Na5MnO5 (space group C2/c), no spin; HSE06; theoretical smallest direct gap: 1.636 eV